Task: estimate the optB86b-vdW on r²SCAN geometries result for the Rh interstitial in TiAlN$_{2}$ (space group I4$_{1}$/amd, tetragonal) (chemically ordered alloy) (remark: not checked against measurements).
Answer: solution energy (against bulk Rh) 8.11 eV

Task: estimate the DFT-r2SCAN result for interstitial Ti in amorphous Si$_{3}$N$_{4}$ (charge state +1, averaged over the lowest-energy site in each cell) (remark: a learned potential made the glass; the guest binds to a flaw of the glass in some cells).
Answer: Bader charge of Ti 1.76 e and net spin moment 1 μB

Q: What does r²SCAN+rVV10 give for In-doped orthorhombic Pbcn HfO$_{2}$ with 6.25% of cation sites doped and charge-compensating O vacancies on 1.56% of O sites (epitaxially strained to the (001) plane of the polar phase at 0% biaxial strain, in its own lowest-energy orientation, single Hf$_{30}$In$_{2}$O$_{63}$ SQS)?
A: The effective coordination number of In is 5.4, the mean bond length of In is 2.143 Å, the effective coordination number of Hf is 5.8, the mean bond length of Hf is 2.088 Å, the effective coordination number of O is 2.9 and the mean bond length of O is 2.092 Å.

Task: estimate the TASK result for V_Si near the SiO$_{2}$/Si(111) interface (3.8 Å into Si from interface 2, 4-fold Si-coordinated site) (remark: one site in one model; a nearby site is lower; a lower state of another sort isn't counted; includes a wider rearrangement of the stack; the defect moves or rebonds away from this site; the same calculation in HSE06 missed its lab check).
Answer: transition level above valence band of Si (0/-1) 0.68 eV

Task: estimate the LDA on r²SCAN+rVV10 geometries result for a short-circuited TiN(111)/Al$_{0.67}$Sc$_{0.33}$N(0001)/TiN(111) capacitor with a wurtzite film and Ti-terminated electrodes (8 cation planes thick, ordered alloy with zigzag chains of the rarer cation, rock-salt TiN strained to fit the film, single domain, with 1/3 F added for each outermost cation at its top interface, polarized away from the top interface) (remark: not checked against measurements; the electrode is strained by up to 5.6%; an interface reacted; a band edge is near the Fermi level in r2SCAN+rVV10, so carriers may spill into the film).
Answer: out-of-plane electric field in the film (negative if it opposes the polarization) 8.0 MV/cm

Task: estimate the r²SCAN+rVV10//rev-vdW-DF2 result for the surface reaction CoCl$_{2}$(ads) → CoCl(ads) + Cl(ads) on Al/Co-terminated CoAl(110) initially covered with 6.6 H adatoms per nm² (cell cross-section 0.91 nm^2) (remark: this method puts whole depositions too far uphill; the energy of spin polarization is rev-vdW-DF2's; the slab's lower magnetic state isn't used; may be off by tenths of an eV, from the treatment of spin).
Answer: reaction energy (each species adsorbed separately) -0.62 eV

Task: estimate the ωB97M-V/SMD//B3LYP-D4 result for Si–O bond cleavage in Si(C$_{2}$H$_{5}$)(CH$_{3}$)$_{2}$-OSiH$_{3}$ (silylated oxide or low-k film cluster model) by OH⁻ in aqueous solution (3 added explicit waters, c(etchant) = 1 mol/L, along the associative path) (remark: this method missed its lab check; the change with temperature is unreliable).
Answer: Gibbs energy barrier at 80 °C (largest rise from the reactants or any minimum reached first) 81.2 kJ/mol and log10 of the Eyring rate per bond in s⁻¹ (80 °C, 1 mol/L of etchant) 0.9

Task: estimate the HISS + transition-state theory with a kT/h prefactor result for a near-interfacial V_O center in the Al$_{2}$O$_{3}$ (amorphous)/β-Ga$_{2}$O$_{3}$(-201) stack (6.0 Å into the β-Ga2O3 from interface 2, total charge +1, reaction: H in the O vacancy → the vacancy + H on a nearby anion) (remark: one path at one site in one model; not checked against measurements).
Answer: log10 of the zero-point-corrected forward rate per second (at 125 °C) -13.3, log10 of the zero-point-corrected forward rate per second (at 400 °C) -2.4, log10 of the zero-point-corrected reverse rate per second (at 125 °C) 2.7 and log10 of the zero-point-corrected reverse rate per second (at 400 °C) 7.1

Q: What does DFT-HSE06 give for a defect pair of the H interstitial and a N atom occupying an O lattice site in quartz (silicon dioxide) (space group P3$_{2}$21, trigonal) (overall spin moment 1 μB when the defect charge is -1, 0 μB when it is -2, metastable arrangement when it is -2) (remark: one charge is never the lowest (negative U); the pair isn't bound at some charges; one vibration describes it poorly; such values missed their lab check)?
A: The Huang Rhys factor (charge -1, from the geometry of charge -2) is 22, the effective phonon energy (charge -1, along the -1/-2 configuration coordinate) is 107 meV, the effective phonon energy (charge -2, along the -1/-2 configuration coordinate) is 57 meV and the emission width at 0 K (hole capture at charge -2) is 0.60 eV.

Q: What does r²SCAN+rVV10 give for a surface Ga atom (bonded to 3 N, and to Cl of the adsorbate; level with the adsorbate-free surface's top heavy atom) beside reacted HCl (split into Cl (on Ga) and H (on N)) on pristine GaN (10-10) facet (adsorption density 1.01 nm⁻²) (remark: other products may be lower)?
A: The shortest bond length Ga-N is 1.94 Å, the longest bond length Ga-N is 1.95 Å and the bond length Ga-Cl (to the adsorbate) is 2.17 Å.

Task: estimate the DFT-HSE06 result for S on N's site in wurtzite AlN (space group P63mc) (charge 0, spin 1/2, about Cs symmetry, nucleus: Al with 4 N at 1.86 to 1.90 Å, 4.99 Å from the atom with the most spin, mean of 2 alike) (remark: the isotropic part lacks core polarization).
Answer: isotropic ²⁷Al hyperfine coupling a 38.9 MHz and axial ²⁷Al hyperfine coupling b (A∥ = a + 2b) 1.49 MHz

Q: What does ωB97M-V/SMD//B3LYP-D4 give for the first intermediate along the pathway for F⁻-induced breaking of the Si-Ge bond of Si(GeH$_{3}$)(OH)F-GeH$_{3}$ in water, with Si(GeH$_{3}$)(OH)F-GeH$_{3}$ as a SiGe cluster model (3 further explicit waters, etchant at 1 mol/L, associative path; at this point: adduct)?
A: The Si-Ge Wiberg bond order (bond to the leaving group) is 0.89, the intrinsic atomic orbital charge on the central Si is 1.26 e and the intrinsic atomic orbital charge on the leaving Ge is 0.12 e.